{"formula": "Hf diffusion along the symmetric tilt grain boundary of hcp Ru with boundary plane (112̄2) and tilt axis [11̄00]", "xc": "DFT-r2SCAN", "remark": "this method missed its lab check", "migration barrier of the pair of substitutional Hf and a vacancy on Ru sites (along [1-100]) [eV]": 2.49, "migration barrier of the pair of substitutional Hf and a vacancy on Ru sites (along [11-2-3]) [eV]": 1.97}